Calculated properties

Formula  Case  Functional  Result
gaseous Pt(vtms)(CO)2  name: dicarbonyl(vinyltrimethylsilane)platinum  ωB97M-V//ωB97X-D3(BJ)  proportion of C 2p character in the vertically ionised molecular orbital 41 %; proportion of Pt 5d character in the vertically ionised molecular orbital 37 %; proportion of C 2s character in the vertically ionised molecular orbital 11 %; fraction of the vertically ionized orbital outside the occupied free-atom shells 4 %; hole-orbital RMS radius (vertical ionisation) 2.0 Å
gaseous Ge(MeCp)2  name: bis(methylcyclopentadienyl)germanium  ωB97M-V//ωB97X-D3(BJ)  proportion of C 2p character in the vertically ionised molecular orbital 95 %; hole-orbital RMS radius (vertical ionisation) 2.7 Å
gaseous RhCp(vtms)(CO)  name: carbonyl(cyclopentadienyl)(vinyltrimethylsilane)rhodium  ωB97M-V//ωB97X-D3(BJ)  proportion of C 2p character in the vertically ionised molecular orbital 66 %; proportion of Rh 4d character in the vertically ionised molecular orbital 25 %; proportion of O 2p character in the vertically ionised molecular orbital 5 %; hole-orbital RMS radius (vertical ionisation) 2.2 Å
gaseous NbF5(py)  name: pentafluoro(pyridine)niobium  ωB97M-V//ωB97X-D3(BJ)  proportion of C 2p character in the vertically ionised molecular orbital 97 %; hole-orbital RMS radius (vertical ionisation) 1.7 Å